Calculated properties

r2SCAN run on amorphous In-Ga-Zn-O (In:Ga:Zn = 1:3:2), 96 O atoms, undefected host, quenched structure no. 7 (remark: not checked against measurements; a learned potential made the glass) finished: σ of the initial-state O 1s CLS over atoms = 0.35 eV, lowest initial-state O 1s core-level shift (CLS) with respect to the mean binding energy = -0.82 eV, max. initial-state O 1s BE shift (vs. the mean of these O atoms) = 0.91 eV
PBEsol on r²SCAN geometries run on O-enriched TiN(001)/monoclinic ZrO2(010)/TiN(001) heterostructure (O excess of 5.5 nm⁻²), mean line of the regular O atoms 3 to 5.5 Å from the metal in the monoclinic ZrO2(010) in a stack (remark: one small model of the interface) finished: std. dev. over atoms of the initial-state O 1s BE shift = 0.24 eV
PBEsol on r²SCAN geometries run on amorphous Al2O3 sandwiched between Mo(110) electrodes with 6.2 additional O atoms/nm², mean line of the regular O atoms 3 to 5.5 Å from the metal in the amorphous Al2O3 in a stack (remark: one small model of the interface; the stack has a lower, rebuilt form) finished: std. dev. over atoms of the initial-state O 1s BE shift = 0.45 eV
PBEsol on HSE06 geometries run on (100)-oriented orthorhombic Hf0.5Zr0.5O2 on amorphous SiO2, mean line of the regular O atoms inside the amorphous SiO2 in a stack (remark: one small model of the interface; the alloy is an ordered stand-in) finished: std. dev. over atoms of the initial-state O 1s BE shift = 0.16 eV
PBEsol on HSE06 geometries run on SiO2 on the polar faces of 4H-SiC, mean line of the regular O atoms inside the amorphous SiO2 in a stack (remark: one small model of the interface) finished: std. dev. over atoms of the initial-state O 1s BE shift = 0.14 eV
PBEsol on HSE06 geometries run on monoclinic-phase (001) ZrO2 on top of a-SiO2, mean line of the regular O atoms inside the amorphous SiO2 in a stack (remark: one small model of the interface) finished: std. dev. over atoms of the initial-state O 1s BE shift = 0.16 eV
PBEsol on HSE06 geometries run on a-SiO2 on a-InGaZnO4 (model 2), mean line of the regular O atoms inside the amorphous SiO2 in a stack (remark: one small model of the interface) finished: std. dev. over atoms of the initial-state O 1s BE shift = 0.21 eV
PBEsol on HSE06 geometries run on overlayer of HfO2 on (001)-oriented GaAs terminated by gallium atoms, mean line of the regular O atoms inside the amorphous HfO2 in a stack (remark: one small model of the interface) finished: std. dev. over atoms of the initial-state O 1s BE shift = 0.25 eV
r2SCAN run on amorphous Ga2O3, 108 O atoms, defect-free, quenched sample 2 (remark: not checked against measurements; a learned potential made the glass) finished: σ of the initial-state O 1s CLS over atoms = 0.37 eV, lowest initial-state O 1s core-level shift (CLS) with respect to the mean binding energy = -1.08 eV, max. initial-state O 1s BE shift (vs. the mean of these O atoms) = 0.86 eV
r2SCAN run on melt-quenched amorphous InGaZnO4 (quench rate 3 K/ps), 96 O atoms, undefected host, quenched structure no. 4 (remark: not checked against measurements; a learned potential made the glass) finished: σ of the initial-state O 1s CLS over atoms = 0.34 eV, lowest initial-state O 1s core-level shift (CLS) with respect to the mean binding energy = -0.72 eV, max. initial-state O 1s BE shift (vs. the mean of these O atoms) = 0.93 eV